{"formula": "tetragonal TaMnCo2", "sg": "No. 123", "case": "spins parallel", "xc": "PBEsol", "total magnetic moment per atom [μ_B/atom]": 0.49}
{"formula": "tetragonal MgLi2PbS4", "sg": "No. 121", "xc": "PBEsol+D3(BJ)", "remark": "without LO-TO splitting", "highest phonon wavenumber at q = 0 (without LO–TO splitting) [cm^-1]": 444}
{"formula": "trigonal TiHf2S2Se4", "sg": "No. 156", "case": "at 0.5 GPa", "xc": "optB88-vdW", "remark": "doubtful: the gap is so narrow that the bands may be crossed or inverted", "calculated VBM–CBM gap [eV]": 0.13}
{"formula": "ZrHfCu", "sg": "P4/mmm", "xc": "WC", "calculated VBM–CBM gap [eV]": 0.00}
{"formula": "rhombohedral TaMo3O8", "sg": "No. 148", "xc": "HSE06", "near-Fermi-level density of states (DOS, window half-width ≈ 0.4 eV) [states/eV per atom]": 0.172, "spin polarization P close to the Fermi level [%]": 100}
{"formula": "triclinic C30H36Br2N2S4", "sg": "No. 2", "xc": "rVV10", "remark": "doubtful: the gap is so narrow that the bands may be inverted", "hole conductivity effective mass (directional harmonic mean) [m_0]": 3.939}
{"formula": "tetragonal La2Ni4ZnGa3", "sg": "No. 115", "xc": "LDA", "remark": "doubtful: it includes the strain energy of another functional's geometry", "formation energy from the elements [eV atom⁻¹]": -0.51}
{"formula": "monoclinic C13H11Br2N2Sb", "sg": "No. 8", "case": "+1% biaxial strain in the (001) plane", "xc": "DD-r2SCANH", "calculated VBM–CBM gap [eV]": 4.23}